Crystal, Symmetry, Theory, Shear modulus [GPa], E-modulus [GPa]
beta-SrSi2, I41/amd, r2SCAN, 42, 101
V2ScAgTe4, Pmna, r2SCAN, 30, 78
B3AsSe2, P-3m1, r²SCAN+rVV10, 46, 109
Nb3YO6, P6_3/mcm, r2SCAN, 111, 274
SnSc2S5, Imm2, r2SCAN, 30.8, 76.8
melilite-type Be2LiNa2F7, -, r2SCAN, 17, 44
AlZr2C MAX phase, P6_3/mmc, r2SCAN, 98, 235
Bi4As4O11S, P-1, r²SCAN+D4, 24, 57